Relaxed structures from a DFT study of B on Al's site at the Al core of the 30° Shockley partial in AlAs (F-43m)

They can include metastable forms and reference structures, such as a clean host or a free molecule. Learned potentials proposed many of the starting structures, and made any amorphous part.

The defect in the dipole's cell (Al287As288B, charge +2), relaxed in r2SCAN:
576
Lattice="21.4726 -19.6914 0.9582 20.3661 19.6914 -0.876 0 0 16.0645" pbc="T T T"
As 12.513 9.417 -0.376
Al 14.847 10.233 -0.262
Al 28.772 10.226 -0.319
As 17.217 6.143 -0.206
As 24.183 6.133 -0.171
Al 19.54 6.953 -0.172
Al 26.488 6.958 -0.22
As 19.513 9.411 -0.191
As 26.464 9.408 -0.234
Al 21.833 10.224 -0.184
As 14.873 12.704 -0.245
As 21.834 12.683 -0.154
Al 17.209 13.512 -0.167
Al 24.148 13.499 -0.182
As 21.943 2.854 -0.086
Al 17.287 3.687 -0.136
Al 24.245 3.679 -0.104
As 17.269 15.975 -0.088
As 24.169 15.957 -0.109
Al 19.605 16.807 -0.059
Al 15.243 0.415 0.041
Al 22.08 0.4 0.04
As 12.998 -0.463 0.127
Al 29.038 0.466 0.051
Al 13.019 -2.926 0.28
Al 26.911 -2.869 0.253
As 29.338 -6.955 0.39
As 31.67 -3.606 0.399
Al 10.747 -6.311 0.462
Al 31.663 -6.101 0.487
As 10.782 -3.9 0.468
As 8.406 -7.025 0.587
Al 6.104 -2.906 0.705
Al 33.983 -2.751 0.843
As 6.145 -0.433 0.843
Al 3.905 0.442 0.946
As 41.244 -0.419 1.038
Al 38.944 0.419 1.092
As 4.235 2.884 1.2
As 33.946 -0.26 1.312
Al 6.597 3.683 1.269
As 6.654 6.145 1.372
Al 34.495 3.696 1.504
As 34.561 6.152 1.518
Al 9 6.93 1.555
Al 11.347 10.258 1.61
As 11.441 2.816 1.664
As 32.221 2.764 1.726
As 13.707 6.138 1.709
Al 29.948 7.011 1.663
As 29.942 9.451 1.674
As 9.595 -0.617 1.753
Al 13.764 3.678 1.785
As 20.706 6.135 1.846
As 27.656 6.156 1.78
Al 16.037 6.956 1.788
Al 23.02 6.951 1.838
As 16.02 9.419 1.758
As 22.992 9.407 1.822
Al 18.349 10.23 1.814
Al 25.304 10.223 1.784
As 18.363 12.692 1.843
As 25.298 12.677 1.811
As 18.459 2.862 1.896
As 25.41 2.861 1.909
Al 20.774 3.679 1.912
Al 27.697 3.704 1.857
Al 20.687 13.51 1.863
As 20.736 15.971 1.943
Al 23.058 16.803 1.926
As 30.351 -0.264 2.024
Al 25.556 0.408 2.042
As 16.315 -0.415 2.104
As 23.261 -0.423 2.058
Al 11.787 0.401 2.054
Al 18.619 0.41 2.061
As 18.757 -16.815 2.193
Al 21.078 -15.981 2.157
As 21.146 -13.522 2.241
As 21.084 -3.694 2.186
Al 16.444 -2.871 2.212
Al 23.399 -2.878 2.194
Al 16.511 -12.709 2.308
Al 23.472 -12.701 2.252
As 16.524 -10.252 2.33
As 23.5 -10.238 2.282
Al 18.841 -9.428 2.285
Al 25.829 -9.419 2.327
As 18.823 -6.97 2.268
As 25.834 -6.95 2.302
Al 14.185 -6.165 2.349
Al 21.14 -6.152 2.253
As 14.145 -3.707 2.308
As 28.146 -3.634 2.288
Al 30.471 -2.747 2.342
B 32.203 0.714 2.325
Al 28.163 -6.116 2.373
Al 9.565 -3.018 2.393
As 30.496 -10.28 2.47
Al 11.896 -9.448 2.463
As 11.884 -7.003 2.494
As 32.842 -6.949 2.515
Al 7.243 -6.213 2.609
Al 35.181 -6.148 2.705
As 7.255 -3.761 2.664
Al 7.495 0.411 2.732
As 35.236 -3.676 2.774
Al 37.594 -2.884 2.884
As 2.829 -0.423 2.96
Al 0.538 0.422 3.007
As 37.794 -0.427 3.073
Al 35.506 0.399 3.161
As 7.817 2.821 3.263
As 35.689 2.863 3.443
Al 33.434 7.005 3.535
Al 10.188 3.587 3.606
As 10.181 6.073 3.591
As 12.513 9.415 3.64
Al 31.124 3.822 3.668
As 31.111 6.246 3.65
Al 12.511 6.936 3.695
Al 28.78 10.242 3.7
As 14.944 2.856 3.834
As 17.21 6.136 3.812
As 24.189 6.139 3.847
Al 19.535 6.952 3.846
Al 26.494 6.969 3.792
As 19.513 9.412 3.826
As 26.47 9.421 3.783
Al 14.846 10.235 3.753
Al 21.834 10.23 3.833
As 14.867 12.705 3.767
Al 24.162 13.511 3.835
As 21.948 2.859 3.931
As 28.868 2.886 3.85
Al 17.275 3.677 3.885
Al 24.249 3.684 3.91
As 21.844 12.691 3.863
Al 17.203 13.51 3.852
As 17.257 15.973 3.936
As 24.213 15.975 3.907
Al 29.017 0.422 4.005
Al 19.591 16.803 3.962
As 19.808 -0.417 4.066
As 26.729 -0.416 4.061
Al 15.089 0.408 4.079
Al 22.106 0.406 4.057
As 22.22 -16.81 4.158
Al 17.619 -15.979 4.217
Al 24.554 -15.983 4.172
As 17.615 -3.695 4.216
As 24.589 -3.691 4.22
Al 19.92 -2.873 4.186
As 12.751 -0.429 4.191
As 17.674 -13.522 4.294
As 24.628 -13.522 4.262
Al 19.992 -12.697 4.256
Al 26.962 -12.709 4.328
As 20.006 -10.239 4.288
As 26.998 -10.241 4.347
Al 15.38 -9.425 4.348
Al 22.329 -9.422 4.286
As 15.359 -6.974 4.34
As 22.315 -6.963 4.268
Al 17.668 -6.15 4.278
Al 24.639 -6.15 4.294
Al 12.96 -2.883 4.3
Al 26.907 -2.865 4.258
As 13.073 -10.251 4.437
As 29.35 -6.944 4.4
As 31.725 -3.593 4.385
Al 29.332 -9.427 4.452
Al 10.691 -6.148 4.486
Al 31.677 -6.088 4.487
As 10.647 -3.658 4.499
As 8.398 -6.998 4.606
Al 32.334 0.683 4.57
Al 6.173 -2.904 4.718
Al 34.096 -2.86 4.796
As 6.425 -0.436 4.813
Al 4.083 0.411 4.936
As 41.208 -0.424 5.071
Al 38.922 0.42 5.119
As 34.398 -0.441 5.17
As 4.262 2.868 5.207
Al 6.612 3.673 5.268
Al 34.567 3.776 5.443
As 6.662 6.138 5.376
As 34.6 6.215 5.52
As 32.299 2.942 5.596
Al 9.003 6.93 5.562
Al 11.345 10.259 5.623
As 11.396 2.787 5.706
As 13.694 6.12 5.73
Al 29.953 7.006 5.68
As 29.944 9.447 5.694
Al 13.74 3.653 5.812
Al 27.698 3.708 5.835
As 27.658 6.159 5.794
Al 16.028 6.947 5.805
As 16.015 9.413 5.774
As 22.99 9.407 5.839
Al 18.345 10.227 5.831
Al 25.302 10.22 5.801
As 25.292 12.672 5.834
As 18.463 2.864 5.91
As 25.413 2.862 5.924
Al 20.776 3.681 5.926
As 20.707 6.136 5.862
Al 23.021 6.952 5.853
As 18.362 12.69 5.859
Al 20.687 13.51 5.878
Al 23.061 16.808 5.931
As 30.392 -0.323 5.957
Al 18.629 0.41 6.046
As 20.738 15.972 5.955
As 16.332 -0.421 6.059
As 23.271 -0.419 6.085
Al 25.571 0.41 6.059
As 18.754 -16.813 6.208
Al 21.074 -15.98 6.176
As 21.09 -3.688 6.208
Al 16.444 -2.876 6.211
Al 23.405 -2.874 6.21
As 21.143 -13.52 6.256
Al 16.544 -12.676 6.315
Al 23.468 -12.697 6.268
As 16.539 -10.225 6.349
As 23.497 -10.236 6.297
Al 18.855 -9.413 6.302
Al 25.826 -9.423 6.344
As 18.83 -6.958 6.29
As 25.829 -6.956 6.315
Al 14.19 -6.169 6.348
Al 21.147 -6.145 6.271
As 14.146 -3.714 6.285
As 28.143 -3.661 6.287
Al 30.462 -2.775 6.3
Al 11.658 0.388 6.273
Al 11.897 -9.451 6.443
As 11.886 -7.008 6.44
Al 28.159 -6.133 6.383
As 30.496 -10.28 6.481
As 32.839 -6.948 6.528
Al 7.237 -6.223 6.64
Al 9.537 -3.014 6.633
Al 35.183 -6.174 6.734
As 7.232 -3.776 6.72
As 35.241 -3.708 6.817
Al 37.589 -2.885 6.913
As 2.855 -0.415 6.914
Al 0.557 0.422 6.99
Al 7.361 0.435 6.957
As 37.778 -0.421 7.127
Al 35.511 0.466 7.161
As 9.537 -0.608 7.255
As 7.776 2.855 7.301
As 35.675 2.907 7.433
Al 33.438 7.021 7.538
Al 10.163 3.605 7.636
Al 31.128 3.748 7.6
As 10.171 6.085 7.609
As 31.133 6.192 7.657
Al 12.505 6.939 7.711
As 12.511 9.417 7.655
Al 28.774 10.225 7.719
As 14.967 2.859 7.847
As 28.868 2.891 7.842
As 17.214 6.146 7.829
Al 26.491 6.96 7.806
As 19.51 9.414 7.845
As 26.465 9.409 7.8
Al 14.847 10.228 7.775
As 14.872 12.696 7.795
Al 29.087 0.452 7.914
As 21.944 2.856 7.947
Al 17.285 3.69 7.898
Al 24.246 3.681 7.922
As 24.186 6.135 7.863
Al 19.538 6.956 7.863
Al 21.831 10.227 7.851
As 21.831 12.685 7.882
Al 17.206 13.509 7.871
Al 24.146 13.5 7.854
As 24.166 15.958 7.928
As 17.266 15.974 7.957
Al 19.604 16.806 7.982
As 19.777 -0.413 8.086
As 26.795 -0.414 8.063
Al 15.242 0.416 8.075
Al 22.087 0.403 8.072
As 22.226 -16.811 8.171
Al 17.627 -15.972 8.232
Al 24.561 -15.986 8.18
As 17.599 -3.687 8.233
As 24.601 -3.687 8.234
Al 19.91 -2.869 8.201
As 12.996 -0.462 8.16
As 17.68 -13.516 8.309
As 24.629 -13.526 8.27
Al 19.998 -12.695 8.274
Al 26.966 -12.722 8.338
As 20.012 -10.237 8.305
Al 22.333 -9.421 8.303
As 22.321 -6.961 8.284
Al 17.659 -6.144 8.295
Al 24.645 -6.149 8.308
Al 13.019 -2.925 8.312
Al 26.924 -2.871 8.259
As 26.997 -10.252 8.361
Al 15.372 -9.416 8.364
As 15.345 -6.962 8.359
As 29.342 -6.957 8.416
As 31.686 -3.604 8.392
As 13.055 -10.224 8.453
Al 29.33 -9.439 8.467
Al 10.747 -6.31 8.495
Al 31.668 -6.103 8.503
As 10.782 -3.899 8.501
As 8.407 -7.025 8.624
Al 6.102 -2.906 8.742
Al 34.047 -2.9 8.81
As 6.141 -0.433 8.882
Al 3.899 0.441 8.987
As 34.324 -0.431 9.138
As 41.25 -0.42 9.088
Al 38.955 0.42 9.142
As 4.231 2.883 9.236
Al 6.594 3.682 9.303
As 6.651 6.143 9.405
Al 32.254 0.662 9.548
Al 34.6 3.785 9.467
As 34.595 6.217 9.529
Al 8.998 6.928 9.587
Al 11.343 10.254 9.641
As 11.439 2.817 9.697
As 32.274 3.038 9.658
As 13.705 6.139 9.742
Al 29.964 6.986 9.685
As 29.95 9.431 9.708
As 9.595 -0.618 9.788
Al 13.763 3.679 9.818
As 27.665 6.151 9.806
Al 16.035 6.958 9.824
As 16.017 9.422 9.799
Al 25.306 10.221 9.817
As 25.3 12.675 9.844
As 18.459 2.862 9.928
As 25.418 2.857 9.933
Al 20.774 3.679 9.943
Al 27.701 3.702 9.85
As 20.707 6.135 9.878
Al 23.021 6.951 9.87
As 22.993 9.407 9.855
Al 18.346 10.232 9.85
As 18.358 12.695 9.883
Al 20.684 13.511 9.9
As 20.731 15.973 9.985
Al 23.054 16.804 9.963
As 16.316 -0.414 10.137
As 23.286 -0.42 10.084
As 30.187 -0.411 10.06
Al 11.786 0.401 10.087
Al 18.621 0.41 10.094
Al 25.589 0.407 10.053
As 18.754 -16.812 10.226
Al 21.078 -15.983 10.193
As 21.091 -3.688 10.216
Al 16.445 -2.871 10.244
Al 23.407 -2.876 10.221
As 21.144 -13.524 10.274
Al 16.546 -12.676 10.329
Al 23.471 -12.706 10.284
As 23.495 -10.244 10.314
Al 18.854 -9.414 10.315
As 18.83 -6.959 10.3
As 25.82 -6.967 10.332
Al 21.147 -6.145 10.283
As 14.146 -3.707 10.34
As 28.119 -3.682 10.311
As 16.538 -10.227 10.36
Al 25.823 -9.432 10.359
Al 14.186 -6.165 10.381
Al 28.148 -6.154 10.401
Al 9.566 -3.02 10.427
Al 30.452 -2.874 10.357
As 30.493 -10.283 10.502
Al 11.899 -9.451 10.494
As 11.885 -7.006 10.527
As 32.834 -6.952 10.546
Al 7.245 -6.217 10.645
As 7.256 -3.765 10.698
Al 35.177 -6.171 10.753
As 35.222 -3.697 10.835
Al 7.495 0.412 10.766
Al 37.58 -2.892 10.928
As 2.817 -0.422 11.004
As 37.757 -0.425 11.129
Al 0.523 0.42 11.062
Al 35.497 0.467 11.189
As 7.817 2.822 11.296
As 35.668 2.907 11.464
Al 10.188 3.588 11.638
As 10.18 6.074 11.624
Al 33.447 6.997 11.567
Al 31.086 3.791 11.701
As 31.125 6.216 11.693
Al 12.509 6.938 11.728
As 12.51 9.418 11.675
Al 28.789 10.224 11.735
As 17.21 6.135 11.845
Al 26.499 6.963 11.821
As 26.474 9.415 11.814
Al 14.841 10.241 11.796
As 14.857 12.716 11.824
As 14.944 2.855 11.866
As 28.844 2.89 11.875
Al 17.275 3.676 11.917
Al 24.253 3.68 11.937
As 24.194 6.135 11.876
Al 19.535 6.951 11.878
As 19.513 9.411 11.858
Al 21.834 10.228 11.865
As 21.845 12.689 11.895
Al 17.196 13.515 11.891
Al 24.163 13.509 11.867
As 24.216 15.974 11.939
Al 28.994 0.454 12.049
As 21.952 2.857 11.959
As 17.24 15.98 11.984
Al 19.579 16.805 12.003
As 19.816 -0.417 12.095
As 26.731 -0.429 12.101
Al 15.089 0.407 12.111
Al 22.117 0.404 12.083
As 22.211 -16.812 12.199
Al 24.549 -15.986 12.209
As 17.616 -3.695 12.248
Al 19.923 -2.873 12.217
As 12.751 -0.431 12.223
Al 17.627 -15.973 12.253
As 17.673 -13.517 12.328
As 24.622 -13.526 12.297
Al 19.993 -12.697 12.291
As 20.005 -10.239 12.321
Al 22.328 -9.424 12.319
As 22.312 -6.964 12.301
Al 17.669 -6.151 12.311
Al 24.636 -6.157 12.326
As 24.586 -3.695 12.252
Al 12.961 -2.886 12.333
Al 26.907 -2.886 12.289
Al 26.958 -12.715 12.362
As 26.992 -10.249 12.38
Al 15.381 -9.427 12.381
As 15.359 -6.976 12.373
As 29.336 -6.961 12.436
As 31.683 -3.622 12.437
As 13.073 -10.258 12.47
Al 29.326 -9.441 12.487
Al 10.693 -6.154 12.52
Al 31.665 -6.119 12.53
As 10.648 -3.664 12.531
As 8.402 -7.013 12.64
Al 6.175 -2.904 12.75
Al 34.041 -2.893 12.846
As 6.427 -0.437 12.845
Al 4.085 0.411 12.969
As 41.158 -0.419 13.121
As 34.294 -0.422 13.17
Al 38.857 0.421 13.196
As 4.263 2.868 13.241
Al 6.614 3.673 13.301
As 6.662 6.138 13.41
Al 34.588 3.773 13.517
As 34.59 6.208 13.565
Al 9.003 6.93 13.597
Al 32.237 0.659 13.659
As 11.397 2.787 13.738
As 32.262 3.034 13.709
Al 29.965 6.972 13.739
As 29.95 9.42 13.732
Al 11.345 10.259 13.661
Al 13.741 3.653 13.843
As 13.694 6.12 13.761
As 27.658 6.157 13.828
Al 16.028 6.946 13.837
As 16.016 9.411 13.808
Al 25.304 10.216 13.831
As 18.465 2.861 13.94
Al 27.686 3.712 13.889
As 20.708 6.133 13.891
Al 23.022 6.949 13.883
As 22.991 9.404 13.869
Al 18.346 10.226 13.862
As 18.364 12.689 13.889
As 25.295 12.669 13.863
Al 20.689 13.508 13.908
As 25.408 2.856 13.955
Al 20.779 3.678 13.956
As 20.741 15.97 13.983
Al 23.063 16.808 13.96
As 16.334 -0.423 14.089
As 23.271 -0.423 14.117
As 30.165 -0.418 14.1
Al 18.631 0.408 14.075
Al 25.571 0.406 14.107
Al 21.06 -15.984 14.216
As 21.088 -3.691 14.24
Al 16.444 -2.878 14.243
Al 23.404 -2.878 14.246
As 18.73 -16.815 14.256
As 21.133 -13.525 14.294
Al 23.46 -12.702 14.303
As 23.489 -10.242 14.331
Al 18.851 -9.417 14.336
As 18.827 -6.961 14.323
Al 21.145 -6.148 14.305
As 14.146 -3.718 14.317
As 28.106 -3.687 14.334
Al 11.66 0.387 14.305
Al 16.539 -12.681 14.354
As 16.534 -10.231 14.384
Al 25.819 -9.432 14.378
As 25.815 -6.968 14.35
Al 14.189 -6.174 14.382
Al 28.143 -6.156 14.422
Al 30.435 -2.877 14.394
As 30.495 -10.28 14.518
Al 11.898 -9.463 14.481
As 11.887 -7.018 14.474
As 32.832 -6.946 14.573
Al 7.239 -6.225 14.668
As 7.234 -3.778 14.749
Al 9.539 -3.015 14.663
Al 35.164 -6.133 14.786
As 35.187 -3.647 14.899
As 2.852 -0.415 14.941
Al 37.554 -2.874 14.959
Al 0.554 0.421 15.017
Al 7.366 0.436 14.987
As 37.639 -0.407 15.195
As 9.54 -0.609 15.285
As 7.78 2.856 15.332
Al 35.321 0.46 15.365
As 35.637 2.898 15.517
As 10.173 6.086 15.642
Al 33.427 7 15.601
Al 10.166 3.606 15.668
As 31.129 6.157 15.737
Al 12.507 6.939 15.743
Al 31.114 3.702 15.814
As 14.968 2.858 15.878
As 28.833 2.893 15.894
As 19.772 -0.417 16.117
As 26.759 -0.417 16.131
As 22.225 -16.812 16.201
Al 24.561 -15.986 16.21
Al 19.907 -2.872 16.234
Al 17.6 -15.982 16.284
As 24.628 -13.526 16.303
Al 19.985 -12.702 16.312
As 20.005 -10.243 16.339
Al 22.327 -9.425 16.338
As 22.316 -6.965 16.319
Al 24.639 -6.152 16.346
Al 17.655 -6.149 16.329
As 17.596 -3.691 16.266
As 24.591 -3.691 16.272
As 17.663 -13.525 16.35
Al 26.965 -12.722 16.372
As 26.995 -10.252 16.395
Al 15.366 -9.426 16.402
As 15.342 -6.971 16.394
As 13.051 -10.241 16.492
Al 29.328 -9.437 16.504
